Computed values

| crystal | space group | system | method | calculated smallest direct gap [eV] |
|---|---|---|---|---|
| PbSnSTe(010) surface | P21/m | 4.3 Å thick | HSE12 | 2.132 |
| KAuCdS2(010) surface | P2/c | 5.3 Å thick | DFT-HSE06 | 3.007 |
| ordered GaTe0.5S0.5 | P63mc | sheet, 1-layer | evGW0@r²SCAN | 2.701 |
| MgBe2Te3(010) surface | Cc | 18.9 Å thick | HISS | 3.151 |
| Ga5N2P2As(100) surface | Imm2 | 5.5 Å thick | GAM | 0.247 |
| ordered GaSe0.5S0.5 | Pmn21 | - | GW (G0W0 from r²SCAN) | 2.560 |
| BeZn3S4(100) surface | I-42m | 5.2 Å thick | DFT (LDA) | 0.879 |
| ordered In0.6Ga0.4P0.4As0.6(010) surface | Cm | 8.2 Å thick | HISS | 2.131 |